Crystal & Space group & Method & Result \\
\hline
LiMnAu2 & Fm-3m & SevenNet-l3i5 (machine-learned potential) & shear modulus (Hill average) 12.95 GPa; Young's modulus (Hill average) 37.44 GPa; elastic constant C11 119.5 GPa; elastic constant C12 112.4 GPa; elastic constant C44 28.45 GPa; Poisson's ratio (Hill average) 0.446 \\
triclinic MgCdHg$_4$S$_2$Se$_4$ & P1, #1 & MACE-MPA-0 (machine-learned potential) & shear modulus (Hill average) 13.85 GPa; Young's modulus (Hill average) 37.44 GPa; Poisson's ratio (Hill average) 0.351; longitudinal speed of sound in a polycrystal 3.093 km/s; transverse speed of sound in a polycrystal 1.481 km/s; elastic Debye temperature 161.6 K \\
rhombohedral SrPdBr$_6$ & R$\bar{3}$, #148 & PET-OMat-S (machine-learned potential) & shear modulus (Hill average) 6.04 GPa; Young's modulus (Hill average) 16.31 GPa; elastic constant C11 24.86 GPa; elastic constant C12 10.79 GPa; elastic constant C13 15.22 GPa; elastic constant C33 35.72 GPa \\
tetragonal Pd$_8$Li & I4/mmm, #139 & MACE-MPA-0 (machine-learned potential) & shear modulus (Hill average) 42.84 GPa; Young's modulus (Hill average) 114.9 GPa; elastic constant C11 194.9 GPa; elastic constant C12 62.00 GPa; elastic constant C13 105.9 GPa; elastic constant C33 145.2 GPa \\
monoclinic Sr$_2$SnO$_2$S$_2$ & C2/m, #12 & MACE-MPA-0 (machine-learned potential) & shear modulus (Hill average) 24.72 GPa; Young's modulus (Hill average) 64.27 GPa; Poisson's ratio (Hill average) 0.300; longitudinal speed of sound in a polycrystal 4.339 km/s; transverse speed of sound in a polycrystal 2.319 km/s; elastic Debye temperature 283.5 K \\
monoclinic Zr$_2$Nb$_4$Mo$_2$Si$_3$Ge & C2, #5 & PET-OMAD-S (machine-learned potential) & shear modulus (Hill average) 80.36 GPa; Young's modulus (Hill average) 206.4 GPa; Poisson's ratio (Hill average) 0.284; longitudinal speed of sound in a polycrystal 5.910 km/s; transverse speed of sound in a polycrystal 3.246 km/s; elastic Debye temperature 424.2 K \\
Hg2Zn5Se2Te5 & R3m & PET-OMat-S (machine-learned potential) & shear modulus (Hill average) 17.98 GPa; Young's modulus (Hill average) 47.05 GPa; elastic constant C11 67.89 GPa; elastic constant C12 27.92 GPa; elastic constant C13 24.75 GPa; elastic constant C33 78.32 GPa \\
hexagonal SrHOBr & P6$_3$mc, #186 & SevenNet-0 (machine-learned potential) & shear modulus (Hill average) 13.54 GPa; Young's modulus (Hill average) 35.54 GPa; elastic constant C11 59.74 GPa; elastic constant C12 24.47 GPa; elastic constant C13 17.73 GPa; elastic constant C33 48.37 GPa \\
cubic Ba$_2$UNiO$_6$ & Fm$\bar{3}$m, #225 & r²SCAN & shear modulus (Hill average) 58.52 GPa; Young's modulus (Hill average) 152.0 GPa; largest spin moment on one atom 1.622 μB; Poisson's ratio (Hill average) 0.299; longitudinal speed of sound in a polycrystal 5.158 km/s; transverse speed of sound in a polycrystal 2.763 km/s \\
LaIr2GeSi & I4mm & PET-OMat-S (machine-learned potential) & shear modulus (Hill average) 85.04 GPa; Young's modulus (Hill average) 210.5 GPa; elastic constant C11 259.2 GPa; elastic constant C12 104.1 GPa; elastic constant C13 77.63 GPa; elastic constant C33 187.6 GPa \\
tetragonal Ta$_8$Hg & I4/mmm, #139 & PET-OMAD-S (machine-learned potential) & shear modulus (Hill average) 43.49 GPa; Young's modulus (Hill average) 120.9 GPa; elastic constant C11 206.9 GPa; elastic constant C12 177.6 GPa; elastic constant C13 160.6 GPa; elastic constant C33 234.1 GPa \\
orthorhombic In$_8$B$_2$AsPSb$_8$ & C222, #21 & MACE-MPA-0 (machine-learned potential) & shear modulus (Hill average) 17.50 GPa; Young's modulus (Hill average) 46.92 GPa; Poisson's ratio (Hill average) 0.340; Vickers hardness (empirical estimate) 2.643 GPa; longitudinal speed of sound in a polycrystal 3.629 km/s; transverse speed of sound in a polycrystal 1.785 km/s \\